Calculated properties

Zr [P63/mmc], B migration by the interstitial mechanism, at the highest saddle for diffusion within the (001) plane, B next to 6 Zr by r²SCAN => nearest B–Zr separation 2.27 Å, distance between the B atom and the closest Zr site of the perfect lattice 1.59 Å, B hop length 3.24 Å